First-principles data

PET-OMAD-S (machine-learned potential) gives the (0001) surface of TaAlSi (P3212) (11.2 Å film) a surface energy per unit area of 2.22 J/m^2. hybrid DFT (HSE06) predicts that the Ba₂TaS₂Se₂(100) surface (I4/mmm) (d_slab = 4.8 Å) (remark: doubtful: it includes the strain energy of another functional's geometry) has a surface energy per unit area of 0.45 J/m^2. PET-MAD-S 1.6 (machine-learned potential) predicts that the (110) facet of Sc-Ag-Al compound Sc₅Ag₄Al (P4/mmm) (d_slab = 4.8 Å) has a surface energy per unit area of 1.28 J/m^2. r²SCAN+SOC gives the (110) surface of Mg4AgGa5 (P4/mmm) (8.4 Å film) (remark: doubtful: it includes the strain energy of another functional's geometry) a surface energy per unit area of 0.74 J/m^2. hybrid DFT (HSE06) predicts that the (100) facet of Rh-Pd compound RhPd₃ (I4/mmm) (d_slab = 5.8 Å) (remark: doubtful: it includes the strain energy of another functional's geometry) has a surface energy per unit area of 1.72 J/m^2. r²SCAN+rVV10 predicts that the (001) surface of Co4CuSe8 (F-43m) (14.6 Å film) (remark: doubtful: it includes the strain energy of another functional's geometry) has a surface energy per unit area of 0.61 J/m^2. hybrid DFT (HSE06) predicts that the (010) facet of Ta-V-Ga compound TaV₄Ga₃ (Immm) (d_slab = 10.3 Å) (remark: doubtful: it includes the strain energy of another functional's geometry) has a surface energy per unit area of 2.69 J/m^2. optB88-vdW gives the (110) facet of Ba-Mg-La compound Ba₃Mg₄La (P4/mmm) (d_slab = 14.6 Å) (remark: doubtful: it includes the strain energy of another functional's geometry) a surface energy per unit area of 0.72 J/m^2. DFT (r2SCAN) predicts that the Cu₂SiSe₃(010) surface (Cc) (d_slab = 11.6 Å) has a surface energy per unit area of 0.38 J/m^2. DFT (r2SCAN) gives the (010) facet of TiTaNi₂Si₂ (titanium tantalum nickel silicide) (Amm2) (d_slab = 5.9 Å) a surface energy per unit area of 2.20 J/m^2. DFT (PBEsol) predicts that the (010) facet of LaY₅Sb₆ (lanthanum yttrium antimonide) (C2/m) (d_slab = 13.1 Å) has a surface energy per unit area of 1.18 J/m^2. DFT (r2SCAN) gives the (100) facet of Nb-Ni compound NbNi₈ (I4/mmm) (d_slab = 7.5 Å) (remark: doubtful) a surface energy per unit area of 2.52 J/m^2.